DFT results

1. Y2MgB4O10 [P21/c]: r²SCAN formation energy -3.12 eV per atom
2. tetragonal Ta4HgBi2 [I4/mmm]: r²SCAN density 13.38 g/cm³, energy above competing phases 20 meV/atom, cohesive energy 5.25 eV/atom, states at Fermi level 0.40 per eV per atom
3. tetragonal ZrGeSb [P4/nmm]: r²SCAN shear modulus 79 GPa, Young's modulus 190 GPa
4. trigonal Ta12HgGa3SnC8 [P3m1]: r²SCAN net magnetic moment 0.00 μB per atom
5. monoclinic LuY9Co8Al6(10-2) slab [Pm]: r²SCAN surface energy 1.15 J/m²
6. monoclinic Rb2UBr6 [P21/c]: HSEsol (remark: the magnetic order is undecided) largest atomic moment 1.92 μB, magnetisation 0.07 T
7. monoclinic KPb5ScO12(101) slab [C2/m]: DD-RSH-CAM, as a correction to r2SCAN+rVV10 ionisation energy by DD-RSH-CAM 8.10 eV, electron affinity by DD-RSH-CAM 5.24 eV
8. hexagonal YGaO3 [P63cm], neutral V_O center, μ_O at the O-rich limit: r²SCAN formation energy 4.86 eV
9. tetragonal TlBaCaY(C2O4)4·8H2O [I-4]: r2SCAN+rVV10 bulk modulus 32 GPa
10. orthorhombic perovskite calcium hafnate: HSE calculated band gap 6.15 eV
11. monoclinic RbKNaGaCl6 [P21]: r²SCAN net magnetic moment 0.00 μB per atom
12. trigonal MgScHfN3 [P3112]: r²SCAN net magnetic moment 0.00 μB per atom
13. cubic La2O3 [Ia-3]: HSE06, of the electrons alone, at long wavelengths birefringence 0.000, refractive index 1.930 [experiment: La2O3 (phase not stated): refractive index = 1.88 (at 525 nm, approximate, for 500-550 nm)]
14. trigonal Ba2NiPtO6 [P-3m1]: r2SCAN+U volume 14.3 Å³ per atom
15. NiCuZn2 [Fm-3m], (110) surface, slab: large: r²SCAN adsorption energy of H by r2SCAN -0.39 eV, adsorption energy of CH3 by r2SCAN 0.86 eV, adsorption energy of H less that of CH3 by r2SCAN -1.24 eV
16. rhombohedral CaHgO2(01-12) slab [R-3m]: r²SCAN ionization potential 5.44 eV
17. tetragonal Cd6SnSe4S4 [P-42m], Ag_i center: r2SCAN+rVV10 volume that one added Ag atom takes up 23.6 Å³, change of the cell's net moment with one Ag atom added 0.00 μB
18. orthorhombic potassium bismuthate [Cmcm]: the study of doping limits (r2SCAN, against HSE06's band edges) n-type doping limit below the conduction-band bottom -0.21 eV
19. rhombohedral Cu3ScS3 [R-3]: r²SCAN volume 16.2 Å³ per atom
20. Fe3GaB [C2/m]: r²SCAN net magnetic moment 0.00 μB per atom
21. trigonal dicalcium ferrite [P-3m1]: HSE net magnetic moment 0.00 μB per atom
22. Lu2Al2S2F7 [I4/mmm], (001) surface: r²SCAN work function 1.76 eV
23. Hf3Ge2B4 [P-3m1], (0001) surface: r²SCAN work function 4.98 eV
24. Ti4Ta3Hg2B12 [P-3m1]: r²SCAN formation energy -0.82 eV per atom